Simulation summary

compound, space group, method, K_0 [GPa]
hexagonal Pd2Zn4GaAl, #187, r²SCAN, 119